Computed values

α-cristobalite SiO2(101) with 4.9 single silanols per nm², etch step (*O)3ZrF + HF(g) + H2O(g) → (*O)2ZrF2···*OH + H2O(g) (HF adding across the Zr-O back bond, with H2O as the proton's relay; Zr in place of the reacting Si atom), 1.63 nm² cell by HSE06-D3(BJ)//r²SCAN+rVV10 with a CCSD(T) cluster correction (remark: r2SCAN+rVV10 missed its lab check on barriers; a better way to the gas may need less; a lower path may exist; no saddle was found) → overall barrier (largest rise from any state to a later one, desorption included) 0.77 eV